Computed values

compound & theory & remark & result \\
\hline
Sn-terminated SrSnO$_{3}$(010) (orthorhombic perovskite structure) covered by CuAu(101) & r²SCAN+rVV10 & this method failed a lab check: a work of adhesion's change between two substrates & interface separation energy 1.45 J/m2; work of adhesion (limited to the metal's work of cohesion) 1.45 J/m2; contact angle (CA) 88 deg \\
cubic CoSi$_{2}$(111)/orthorhombic ScAlN$_{2}$(110) [wurtzite (10-10)] interface & r²SCAN+rVV10 & - & d$_{min}$ (film–substrate) 1.79 Å; interfacial dipole shift 2.79 eV \\
BeSi3 on amorphous Al2O3 & r2SCAN meta-GGA & a learned potential made the glass; this method failed a lab check: effective work function on HfO₂ & effective workfunction Φ$_{eff}$ 3.768 eV \\
crystalline HfV on amorphous HfO2 with 7 O/nm² between them & r2SCAN meta-GGA & a learned potential made the glass & work function of the separated electrode 3.573 eV; ideal work of separation with unrelaxed surfaces 2.554 J/m2 \\